Calculated properties

At the rev-vdW-DF2 level, the point defect Cd$_{In}$ in In$_{2}$CuLiSe$_{4}$ in #121 (1 in 8) (remark: doubtful: it includes the strain energy of another functional's geometry) shows an energy of substitution of 0.5 eV.
At the PBEsol level, the point defect Sb$_{Pd}$ in InPd$_{3}$ in #221 (1 in 24) (remark: doubtful) shows an energy of substitution of -1.0 eV.
At the HSE06 level, the point defect La$_{Sr}$ in Ga$_{2}$Zn$_{2}$YSr in #12 (1 in 4) shows an energy of substitution of -0.4 eV.
According to LDA, the point defect Ga$_{Si}$ in RhLa$_{2}$Si$_{3}$ in #191 (1 in 12) (remark: doubtful: it includes the strain energy of another functional's geometry) has an energy of substitution of 0.5 eV.
At the PBEsol level, the point defect As$_{Sn}$ (next to 4 Ag, 2 Cu and 8 Ni) in Sn$_{4}$Cu$_{3}$AgNi$_{8}$ in #123 (1 in 8) shows an energy of substitution of 0.3 eV.
At the HSE06 level, the point defect Li$_{Ag}$ (6-fold site) in Ag$_{3}$Zr$_{3}$S$_{8}$ in #166 (1 in 6) shows an energy of substitution of -2.3 eV.
According to PBEsol, the point defect Pb$_{Ba}$ in Sr$_{3}$BaO$_{4}$ in #65 (1 in 4) has an energy of substitution of 2.8 eV.
According to r²SCAN+SOC, Li substituting for Al in B2 RuAl in Pm-3m (1 in 16) has an energy of substitution of 2.7 eV.
At the rMS-RPBEl level, the point defect Sn$_{Al}$ in Al$_{2}$Co$_{3}$Si in #123 (1 in 8) (remark: doubtful: it includes the strain energy of another functional's geometry) shows an energy of substitution of 1.8 eV.
According to LDA, the point defect Ge$_{S}$ (2-fold site) in stibnite antimony trisulfide (1 in 24) (remark: doubtful: it includes the strain energy of another functional's geometry) has an energy of substitution of 1.8 eV.
According to PBEsol, the point defect Sb$_{W}$ in α-tungsten diphosphide (1 in 12) has an energy of substitution of 4.6 eV.
At the PBEsol level, the point defect Hf$_{Ta}$ in Rh$_{6}$MnTa in #123 (1 in 4) shows an energy of substitution of -0.3 eV.
According to r2SCAN, the point defect Te$_{Bi}$ (site 2 of 2) in barium bismuthate in #2 (1 in 6) has an energy of substitution of -1.0 eV.
According to vdW-DF, the point defect Zr$_{La}$ (3-fold site) in Pt$_{2}$La$_{7}$Te$_{2}$ in #44 (1 in 21) (remark: doubtful: it includes the strain energy of another functional's geometry) has an energy of substitution of 1.8 eV.
At the r²SCAN+rVV10 level, the point defect Pb$_{Si}$ in Pd$_{5}$Si in #63 (1 in 6) shows an energy of substitution of 2.2 eV.
At the PET-OMat-S (machine-learned potential) level, the point defect Ag$_{Pt}$ (next to 6 Zn) in Zn$_{5}$Pt$_{5}$La$_{2}$ in #47 (1 in 10) shows an energy of substitution of 1.1 eV.